Simulation summary

DFT-PBE gives MoWLa$_{2}$N$_{6}$ (Pmm2) (uniaxially strained by -2.4% along [010]) a DOS within ~0.2 eV of E$_{F}$ of 0.085 states/eV per atom, a strain energy per atom of 3.680 meV atom⁻¹ and an applied uniaxial stress (σ > 0 for tension) of -3.457 GPa.
PET-MAD-S 1.6 (machine-learned potential) gives Mo2CuNiAl8 (P4/mmm) (-2.4% biaxial strain in the (100) plane) a strain energy per atom of 10.96 meV atom⁻¹ and a mean in-plane stress (negative in compression) of -4.353 GPa.
PBEsol+D3(BJ) gives NaCl-type LiH (uniaxially strained by +1.6% along [111]) a strain energy per atom of 0.617 meV atom⁻¹ and an applied uniaxial stress (σ > 0 for tension) of 1.763 GPa.
optB88-vdW gives GaInN$_{2}$ (R-3m) (external pressure of 4 GPa) a mean atomic volume of 11 Å³ per atom.
PET-OMat-S+D3(BJ) (machine-learned potential) gives ZrSnS$_{2}$Se$_{2}$ (P-3m1) a bulk modulus B of 37 GPa.
DFT (LDA) gives WTaS$_{4}$ (P-6m2) (under biaxial strain of +1% in the (0001) plane) a DOS within ~0.2 eV of E$_{F}$ of 0.394 states/eV per atom.
DFT-r2SCAN predicts that Al$_{3}$In$_{2}$N$_{2}$As$_{3}$ (R3m) (external pressure of 2 GPa) has a mean atomic volume of 19 Å³ per atom.
DFT-PBE predicts that Pd$_{2}$BaP$_{2}$ (I4/mmm) (starting from the C2/m structure) (remark: doubtful) has a DOS within ~0.2 eV of E$_{F}$ of 0.425 states/eV per atom.